Calculated properties

| crystal | space group | case | functional | result |
|---|---|---|---|---|
| BaAgGa3 | I4mm, No. 107 | +1.6% biaxial strain in the (001) plane | HSE | V/N 23.7 Å3/atom |
| InAl3N4 | P3m1, No. 156 | on the lattice of GaAl3N4 | DSH | theoretical VBM–CBM gap 3.44 eV |